[LAK on r²SCAN geometries] amorphous InGaZnO4 (cooled at 270 K/ps), O atom (neighbours Zn at 1.97 Å (which has 4 O), Zn at 1.99 Å (4 O), In at 2.16 Å (4 O), Zn at 2.24 Å (4 O); 4.4 Å from the defect) at an O vacancy holding one H (charge 0; as H on metal; the missing O was bonded to 1 In and 2 Ga; nearest metals Ga at 1.7 Å, Ga at 1.7 Å, Zn at 2.9 Å, In at 3.4 Å and Zn at 3.5 Å) (remark: not checked against measurements; a learned potential made the glass; this form is never the stable one in HSE06): A_iso(¹⁷O) = -73.0 MHz, ¹⁷O HFC tensor principal value of least magnitude = -56.0 MHz, intermediate-magnitude principal value of the ¹⁷O hyperfine tensor = -56.0 MHz, largest-magnitude principal value of the ¹⁷O hyperfine tensor = -107 MHz
[RPBE//rev-vdW-DF2] reaction Co(Me-amd)2(g) + 4 Zn(C2H5)2(g) → Co(s) + 4 Zn(g) + 10 C2H4(g) + 4 HCN(g) + 7 H2(g), Me-amd: N,N'-dimethylacetamidinate (remark: this method missed its lab check, putting depositions too far uphill): reaction energy (electronic) = 12.64 eV, reaction free energy at 200 °C with each gas at 1 bar = -2.07 eV, reaction free energy at 300 °C with each gas at 1 bar = -4.68 eV, reaction free energy at 400 °C with each gas at 1 bar = -7.28 eV
[DD-PBE0 on HSE06 geometries] beta-gallia [C2/m], lithium substituting for gallium neighboring iron substituting for gallium, q = -2, S = 5/2, 6-fold and 6-fold coordinated Ga sites with mean O–Ga distances of 2.00 and 2.00 Å, approximate C1 symmetry: combined contribution of all iron atoms to the net spin magnetisation = 4.29 electrons, combined contribution of all gallium atoms to the net spin magnetisation = 0.04 electrons, combined contribution of all lithium atoms to the net spin magnetisation = 0.00 electrons, combined contribution of all oxygen atoms to the net spin magnetisation = 0.67 electrons
[HSE06] cubic dysprosium(III) oxide, cerium substituting for dysprosium, lattice site of multiplicity 8 and Wyckoff letter a, bonded to 6 O, bond lengths averaging 2.28 Å (remark: a charge may not be stable; not checked against measurements): lowest stable charge state q = -1 e
[rev-vdW-DF2 on r²SCAN+rVV10 geometries] amorphous SiOCN containing 11 atomic percent hydrogen (modeled as Si₄₀O₄₀N₁₈C₁₀H₁₄), reaction Si-N + HBr → Si-Br + H-N of one molecule with one Si-N bond, N bound to 3 Si is displaced from Si with 3 O and 1 N ligands, at a single representative 1.73 Å bond forming Si–N–Si angles of 115° and 122° (remark: the same calculation in r2SCAN+rVV10 missed its lab check on reaction energies; the glass is a bond-switching model): energy of the product minus that of the free molecule plus the empty glass = 0.60 eV
[HSE06 on r²SCAN geometries] a-In–Ga–Zn–O with cation ratio In:Ga:Zn = 1:2:1, O atom (bonded to 2 In, 1 Ga and 1 Zn at 1.86 to 2.38 Å), pristine structure from quench run 6 (remark: such values missed their lab check; a learned potential made the glass): electric quadrupole coupling constant C_Q of the O-17 nucleus = -3.70 MHz
[r²SCAN+rVV10] clean α-Al₂O₃(0001) surface, band of the symmetric C-H stretch of CH3 bonded to Si (2 modes per cell) at the reacting site after the step SiMe2(NMe2)2 → SiMe2(NMe2)* + NMe2*, supercell cross-section 1.4 nm² (remark: such values missed their lab check in r2SCAN+rVV10; other bonds also changed, which the equation doesn't show; the product may have lower forms): lower end of the band's harmonic frequency range = 2986 cm-1, highest harmonic frequency in the band = 3014 cm-1, harmonic infrared absorption frequency for surface-normal polarisation = 3008 cm-1, ω_harm (E ∥ surface) = 2987 cm-1
[r²SCAN+rVV10] bare Pd(111) surface, surface Pd atom (bonded to 9 Pd, and to 2 C of the adsorbate; 0.1 Å above the adsorbate-free surface's top heavy atom) beside intact adsorbed acetylacetone (enol), surface concentration Γ = 0.95 nm⁻²: d_min(Pd–Pd) = 2.74 Å, d_max(Pd–Pd) = 2.87 Å, length of the Pd-C bond to the adsorbed species = 2.23 Å
[HSE06] ordered PbZr₀.₅Ti₀.₅O₃ [R3m], gallium substituting for titanium, chemical potentials referenced to the elemental phases (remark: a lower state may be missing; a hybrid suits this metal reservoir poorly; not checked against measurements): formation energy at the VBM for charge state +3 = 4.90 eV
[RPBE on rescaled r²SCAN geometries] MoSi₂ (molybdenum disilicide) [I4/mmm], cleavage along a (001) plane doped with Ni at Mo sites, C11b, Ni areal density 2.44 atoms/nm², i.e. 1 per 4 primitive cells of the cleavage plane, no net charge, cleavage between layers separated by 1.33 Å, symmetric Si termination (remark: not checked against measurements): relaxed ΔW_sep per Ni atom (bulk-to-surface E_seg, negative if embrittling) = -1.93 eV, change in relaxed work of separation ΔW_sep/W_sep,0 relative to the pure crystal = -17.1 %, relaxed cleavage energy (sum over both faces) = 3.60 J/m2
[r²SCAN+rVV10] InP(110) + 12.2 O/nm² (adsorbed on the bare surface), 1.47 nm^2 surface supercell (remark: a rebuilt layer, which a real surface needn't reach; from a provisional projection): mean oxygen–indium ICOHP for newly added oxygen bonded to 1 indium and 1 phosphorus = -3.75 eV, mean In–O bond order ICOBI for added O bonded to 1 In and 1 P = 0.45, mean P–O ICOHP for added O bonded to 1 In and 1 P = -11.81 eV, mean O-P bond order ICOBI for added O bonded to 1 In and 1 P = 0.98
[RPBE//rev-vdW-DF2] AlH(CH₃)₂Cl(ads) → AlH(CH₃)₂(ads) + Cl(ads) on Al-terminated Ni₂Al₃(101̄1) (remark: this method puts whole depositions too far uphill): reaction energy for separately adsorbed reactants and products = -0.24 eV
[r2SCAN] RuSi (ruthenium monosilicide) [Pm3̄m], aluminum diffusion via vacancies, substitutional on the Si site, paired with V_Si (remark: not checked against measurements; activation energies built on it missed their lab check): migration energy for three-dimensional diffusion = 2.66 eV, maximum saddle-point energy of the dopant-moving jumps, with the lowest dopant–vacancy pair as zero = 2.66 eV
[r2SCAN] fluorine substituting for oxygen in amorphous indium zinc oxide with In:Zn = 2:1, substituting an O whose pristine bonds were Zn 1.87 Å, In 2.04 Å, Zn 2.05 Å (remark: a learned potential made the glass; not checked against measurements; one site in one model; a lower form exists): Fermi level, counted upwards from the conduction band minimum, at which the ion takes two electrons and parts into a neutral O vacancy and a distant ion (charge +1) = 0.95 eV
[r²SCAN+rVV10] wurtzite-phase AlN(0001) film with top and bottom NiAl(110) electrodes shorted together, 8 cation planes thick, CsCl-type NiAl strained to fit the film, abrupt single-domain model, polarized from bottom to top, with one N moved from the film's outermost layer into the electrode at the top interface, one per 42 Å², neutral cell, planes counted from the interface that the polarization points away from (remark: not checked against measurements; the electrode is strained by up to 6.0%): energy shift of the bands in cation layer 1 upon defect formation (E_F set to zero) = -0.05 eV, energy shift of the bands in cation layer 2 upon defect formation (E_F set to zero) = -0.12 eV, energy shift of the bands in cation layer 3 upon defect formation (E_F set to zero) = -0.19 eV, energy shift of the bands in cation layer 4 upon defect formation (E_F set to zero) = -0.25 eV, energy shift of the bands in cation layer 5 upon defect formation (E_F set to zero) = -0.32 eV, energy shift of the bands in cation layer 6 upon defect formation (E_F set to zero) = -0.38 eV
[r2SCAN] ZrSi₂ (zirconium disilicide) [Cmcm], C49 structure, axes c < a < b, in tension along [001], other stresses relaxed: deformation energy ΔE at 1% strain in tension = 1.3 meV per atom, deformation energy ΔE at 2.5% strain in tension = 8.0 meV per atom, deformation energy ΔE at 5% strain in tension = 31.0 meV per atom, deformation energy ΔE at 7.5% strain in tension = 65.8 meV per atom
[HSE06 on r²SCAN geometries] a-GaZnO (Ga:Zn = 1:2), O atom (bonded to 4 Zn; 3.16 Å from the defect) at an O vacancy holding one H (charge -1; as H on metal; the missing O was bonded to 4 Zn; nearest metals Zn at 1.8 Å, Zn at 1.8 Å, Zn at 2.0 Å, Zn at 2.2 Å and Ga at 3.1 Å) (remark: such values missed their lab check; a learned potential made the glass; it may ionize in a larger cell; metals trap two of the electrons, and in HSE06 such forms are almost never as stable as charge +1): electric quadrupole coupling constant C_Q of the O-17 nucleus = -2.56 MHz
[harmonic transition-state theory on optB88-vdW//rev-vdW-DF2] the reaction SiH2I2* → SiH2I* + I* on Co/Si-terminated CoSi(100) precovered with 2.6 acac per nm², 1.56 nm² cell, acac: acetylacetonate (remark: the same calculation in rev-vdW-DF2 missed its lab check on clean surfaces' barriers; the layer rearranges into a higher form than its reference, and a lower one may exist): log10 of the reverse rate constant in s⁻¹ at 300 °C, per site at unit coverages = 10.3
[r2SCAN] hydrogen-decorated oxygen vacancy close to the a-Al₂O₃/bixbyite-In₂O₃(001) interface, in the amorphous Al₂O₃, 5.2 Å away from interface 1 (remark: one site in one model; one charge is only metastable; the passivant doesn't stay bonded at the defect; the defect moves or rebonds away from this site; includes a wider rearrangement of the stack; its depth differs with its charge; the same calculation in HSE06 missed its lab check): ε(+3/+2) relative to the valence band maximum of bixbyite In₂O₃ = 5.10 eV
[optB88-vdW//rev-vdW-DF2] reaction RhCp(CO)2(g) + 29/4 O2(g) → Rh(s) + 7 CO2(g) + 5/2 H2O(g) (remark: this method missed its lab check, putting depositions too far uphill): reaction energy (electronic) = -31.45 eV, reaction free energy at 200 °C with each gas at 1 bar = -31.65 eV, reaction free energy at 300 °C with each gas at 1 bar = -31.75 eV, reaction free energy at 400 °C with each gas at 1 bar = -31.84 eV
[ωB97M-V/SMD//B3LYP-D4 with no outer waters] [WO₂(C₂HO₄)₂(C₂H₂O₄)(H₂O)]⁰(aq), distorted octahedral, singlet, ligand bound by 3 carboxyl O, protonated at carboxyl O ×4; ligand, in any protonation state: oxalate: lowest Wiberg bond index (WBI) among the W–carboxyl O bonds = 0.23, WBI_max for W–O(carboxyl) = 0.56, min. WBI(W=O) = 1.78, maximum W–O(oxo) Wiberg bond index (WBI) = 1.79, Wiberg bond order between W and coordinated water = 0.24
[r²SCAN+rVV10 with PBEsol's Born charges and ε∞] rock-salt MgO co-substituted on the Mg site by 1 Nb and 3 Li in 16 formula units, lowest arrangement found, stress-free, space group Fmm2, pseudocubic axes a ≤ b ≤ c, single domain at 0 K and fixed strain (remark: this method missed its lab check; r2SCAN+rVV10 misses the rise in permittivity seen in real (Be,Mg)O films): mean static dielectric constant ε_0 = 13.0, static κ along the a axis = 12.9, b-axis static dielectric constant = 13.1, static relative permittivity along the c axis = 13.1
[ωB97M-V//ωB97X-D3(BJ)] the gas-phase dissociative ionization e⁻ + Co(CO)2(NO)(thf) → Co(CO)(NO)(thf) + CO⁺ + 2 e⁻, thf: tetrahydrofuran (remark: not checked against measurements; spin-contaminated): thermochemical threshold at 0 K = 15.16 eV
[PBEsol] CoAl (cobalt aluminide) [Pm3̄m], isolated [100] wire in vacuum, 2.11 nm in diameter,, 88 atoms per unit cell, composition Al₄₄Co₄₄: mean bond-length relaxation (d_relaxed − d_ideal)/d_ideal from the ideal cut = -0.3 %, maximum transverse internuclear separation d_max in the wire = 20.3 Å